{"compound": "the product complex of the gas-phase reaction Si(CH3)3(NHSi(CH3)3) + Si(O)(OSiH3)3 → Si(CH2)(CH3)2(NHSi(CH3)3) + Si(OH)(OSiH3)3", "system": "doublet; second reactant: a molecular model of a non-bridging oxygen, which is an Si-O radical; surface modeled: silica", "method": "PW6B95-D3(BJ)//ωB97X-D3(BJ)", "remark": "not checked against measurements", "enthalpy at 298 K with respect to the infinitely separated reactants [kJ mol⁻¹]": -125.6}
{"compound": "reactant complex of the gas-phase ligand exchange Ir(MeCp)(chd) + AlH3 → IrH(chd) + AlH2(MeCp)", "system": "singlet; chd: 1,3-cyclohexadiene", "method": "ωB97M-V//ωB97X-D3(BJ)", "remark": "not checked against measurements", "enthalpy at 298 K with respect to the infinitely separated reactants [kJ mol⁻¹]": -57.6}
{"compound": "TiCl4···SiH3N(CH3)2 reactant complex on the gas-phase ligand-exchange pathway to Ti(N(CH3)2)Cl3 + SiH3Cl", "system": "spin-zero state", "method": "PBE0-D3(BJ)//ωB97X-D3(BJ)", "remark": "not checked against measurements", "enthalpy at 298 K with respect to the infinitely separated reactants [kJ mol⁻¹]": -43.7}
{"compound": "an intermediate of the gas-phase ligand exchange ScCp3 + AlH3 → ScHCp2 + AlH2Cp", "system": "singlet, with both the old and the new bonds", "method": "PW6B95-D3(BJ)//ωB97X-D3(BJ)", "remark": "not checked against measurements", "enthalpy at 298 K with respect to the infinitely separated reactants [kJ mol⁻¹]": -119.9}
{"compound": "post-reactive complex in the gas-phase abstraction reaction of GaF3 with SiH3 to give GaF2 and SiH3F", "system": "in the doublet electronic state", "method": "ωB97M-V//ωB97X-D3(BJ)", "remark": "not checked against measurements", "enthalpy at 298 K with respect to the infinitely separated reactants [kJ mol⁻¹]": -161.4}
{"compound": "reactant complex of the gas-phase reaction Hf(CH3O)3Cp + SiH3OH → Hf(OSiH3)(CH3O)3 + CpH", "system": "singlet; second reactant: a molecular model of a lone silanol, in its smallest model; surface modeled: silica", "method": "PBE0-D3(BJ)//ωB97X-D3(BJ)", "remark": "not checked against measurements", "enthalpy at 298 K with respect to the infinitely separated reactants [kJ mol⁻¹]": -46.7}
{"compound": "reactant complex of the gas-phase reaction Hf(CH3O)3Cp + Si(NH2)4 → Hf(NHSi(NH2)3)(CH3O)3 + CpH", "system": "singlet; second reactant: a molecular model of an amino group; surface modeled: silicon nitride", "method": "PW6B95-D3(BJ)//ωB97X-D3(BJ)", "remark": "not checked against measurements", "enthalpy at 298 K with respect to the infinitely separated reactants [kJ mol⁻¹]": -44.0}
{"compound": "product complex of the gas-phase protolysis Rh(cod)Cp + HI → Rh(cod)I + CpH", "system": "singlet; cod: 1,5-cyclooctadiene", "method": "ωB97M-V//ωB97X-D3(BJ)", "remark": "not checked against measurements", "enthalpy at 298 K with respect to the infinitely separated reactants [kJ mol⁻¹]": -35.0}
{"compound": "the product complex of the gas-phase protolysis Pt(MeCp)(CH3)3 + HCOOH → Pt(HCOO)(CH3)3 + MeCpH", "system": "singlet; MeCpH: 1-methylcyclopentadiene", "method": "PBE0-D3(BJ)//ωB97X-D3(BJ)", "remark": "not checked against measurements", "enthalpy at 298 K with respect to the infinitely separated reactants [kJ mol⁻¹]": -20.1}
{"compound": "intermediate in the gas-phase ligand metathesis MoO2Cl2 + BH3 → MoH(O)2Cl + BH2Cl", "system": "singlet, both breaking and forming bonds present", "method": "ωB97M-V//ωB97X-D3(BJ)", "remark": "not checked against measurements", "enthalpy at 298 K with respect to the infinitely separated reactants [kJ mol⁻¹]": -43.0}
{"compound": "pre-reactive complex in the gas-phase reaction of Si(CH3)3(OCH3) with Si(O)(OSiH3)3 to give Si(CH3)3(OCH2) and Si(OH)(OSiH3)3", "system": "doublet; second reactant: a molecular model of a non-bridging oxygen, which is an Si-O radical; surface modeled: silica", "method": "ωB97M-V//ωB97X-D3(BJ)", "remark": "not checked against measurements", "enthalpy at 298 K with respect to the infinitely separated reactants [kJ mol⁻¹]": -42.6}
{"compound": "product complex of the gas-phase reaction H2O + Si(OH)3(Si(OH)3) → SiH(OH)3 + Si(OH)4", "system": "singlet; second reactant: a molecular model of an oxygen vacancy, which is an Si-Si bond; surface modeled: silica", "method": "ωB97M-V//ωB97X-D3(BJ)", "remark": "not checked against measurements", "enthalpy at 298 K with respect to the infinitely separated reactants [kJ mol⁻¹]": -184.0}
{"compound": "product complex for the gas-phase silylation reaction RhCl(PF3)2 + Si2H6 → Rh(SiH3)(PF3)2 + SiH3Cl", "system": "spin-zero state", "method": "ωB97M-V//ωB97X-D3(BJ)", "remark": "not checked against measurements", "enthalpy at 298 K with respect to the infinitely separated reactants [kJ mol⁻¹]": -146.2}
{"compound": "pre-reaction complex of the gas-phase protolysis AlF3 + HCl → AlClF2 + HF", "system": "spin-zero state", "method": "PBE0-D3(BJ)//ωB97X-D3(BJ)", "remark": "not checked against measurements", "enthalpy at 298 K with respect to the infinitely separated reactants [kJ mol⁻¹]": -49.2}
{"compound": "the reactant complex of the gas-phase insertion MoCl5 + SiF2 → Mo(SiClF2)Cl4", "system": "doublet", "method": "PBE0-D3(BJ)//ωB97X-D3(BJ)", "remark": "not checked against measurements", "enthalpy at 298 K with respect to the infinitely separated reactants [kJ mol⁻¹]": -27.1}
{"compound": "the reactant complex of the gas-phase addition MoO2F2 + CH3OH → MoO(CH3O)(OH)F2", "system": "singlet", "method": "PBE0-D3(BJ)//ωB97X-D3(BJ)", "remark": "not checked against measurements", "enthalpy at 298 K with respect to the infinitely separated reactants [kJ mol⁻¹]": -55.4}